Computed values

- dinickel silicide (Pnma), O at a vacancy trap on the Si sublattice: r2SCAN+rVV10 on rescaled r2SCAN geometries (remark: not checked against measurements) log10 of the vacancy concentration per host atom required to trap 50% of the O at 100 °C -10.6, log10 of the vacancy concentration per host atom required to trap 50% of the O at 400 °C -6.0, log10 of the vacancy concentration per host atom required to trap 50% of the O at 800 °C -3.9
- Ni3Al (Pm-3m), O trapped at a vacancy of Al: r2SCAN+rVV10 on rescaled r2SCAN geometries (remark: not checked against measurements; run without spin, though r2SCAN would give the crystal moments) log10 of the vacancy concentration per host atom required to trap 50% of the O at 100 °C -16.2, log10 of the vacancy concentration per host atom required to trap 50% of the O at 400 °C -9.4, log10 of the vacancy concentration per host atom required to trap 50% of the O at 800 °C -6.2
- RhSi (Pnma), O trapped at a vacancy of Rh: r2SCAN+rVV10 on rescaled r2SCAN geometries (remark: not checked against measurements) log10 of the vacancy concentration per host atom required to trap 50% of the O at 100 °C -40.4, log10 of the vacancy concentration per host atom required to trap 50% of the O at 400 °C -22.5, log10 of the vacancy concentration per host atom required to trap 50% of the O at 800 °C -14.1
- iridium monosilicide (Pnma), O at a vacancy trap on the Si sublattice: RPBE on rescaled r2SCAN geometries (remark: not checked against measurements) log10 of the vacancy concentration per host atom required to trap 50% of the O at 100 °C -16.6, log10 of the vacancy concentration per host atom required to trap 50% of the O at 400 °C -9.3, log10 of the vacancy concentration per host atom required to trap 50% of the O at 800 °C -5.9
- titanium disilicide (Cmcm), O at a vacancy trap on the Ti sublattice: RPBE on rescaled r2SCAN geometries (remark: not checked against measurements) log10 of the vacancy concentration per host atom required to trap 50% of the O at 100 °C -14.7, log10 of the vacancy concentration per host atom required to trap 50% of the O at 400 °C -8.5, log10 of the vacancy concentration per host atom required to trap 50% of the O at 800 °C -5.7
- tantalum mononitride (P-62m), O at a vacancy trap on the N sublattice: RPBE on rescaled r2SCAN geometries (remark: not checked against measurements) log10 of the vacancy concentration per host atom required to trap 50% of the O at 100 °C -24.8, log10 of the vacancy concentration per host atom required to trap 50% of the O at 400 °C -14.0, log10 of the vacancy concentration per host atom required to trap 50% of the O at 800 °C -9.0
- AuAl2 (Fm-3m), O trapped at a vacancy of Au: RPBE on rescaled r2SCAN geometries (remark: not checked against measurements) log10 of the vacancy concentration per host atom required to trap 50% of the O at 100 °C -23.7, log10 of the vacancy concentration per host atom required to trap 50% of the O at 400 °C -13.3, log10 of the vacancy concentration per host atom required to trap 50% of the O at 800 °C -8.5
- palladium silicide (P-62m), O at a vacancy trap on the Pd sublattice, energetically most favorable Pd site: DFT (r2SCAN) (remark: not checked against measurements; the whole cell distorts, so it may depend much on the cell's size) log10 of the vacancy concentration per host atom required to trap 50% of the O at 100 °C -15.1, log10 of the vacancy concentration per host atom required to trap 50% of the O at 400 °C -8.3, log10 of the vacancy concentration per host atom required to trap 50% of the O at 800 °C -5.1
- titanium aluminide (P4/mmm), O at a vacancy trap on the Al sublattice: RPBE on rescaled r2SCAN geometries (remark: not checked against measurements; run without spin, though r2SCAN would give the crystal moments) log10 of the vacancy concentration per host atom required to trap 50% of the O at 100 °C -19.9, log10 of the vacancy concentration per host atom required to trap 50% of the O at 400 °C -11.4, log10 of the vacancy concentration per host atom required to trap 50% of the O at 800 °C -7.6
- scandium trialuminide (Pm-3m), O at a vacancy trap on the Al sublattice: PBEsol on rescaled r2SCAN geometries (remark: not checked against measurements) log10 of the vacancy concentration per host atom required to trap 50% of the O at 100 °C -7.1, log10 of the vacancy concentration per host atom required to trap 50% of the O at 400 °C -4.2, log10 of the vacancy concentration per host atom required to trap 50% of the O at 800 °C -2.9
- Ir (Fm-3m), O trapped at a vacancy: DFT (r2SCAN) (remark: not checked against measurements) log10 of the vacancy concentration per host atom required to trap 50% of the O at 100 °C -28.1, log10 of the vacancy concentration per host atom required to trap 50% of the O at 400 °C -16.0, log10 of the vacancy concentration per host atom required to trap 50% of the O at 800 °C -10.4